First-principles data

compound & symmetry & theory & remark & result \\
\hline
MgCdSe2 & P-4m2 & r²SCAN and r²SCAN+rVV10 & signs depend on the cell's orientation & electronic contribution to the Pockels coefficient r$_{51}$ 1.80 pm/V; electronic contribution to the Pockels coefficient r$_{13}$ 1.78 pm/V \\
CaAu$_{2}$F$_{8}$ & I422 & r²SCAN & signs depend on the cell's orientation & electronic contribution to the Pockels coefficient r$_{41}$ 0.00 pm/V \\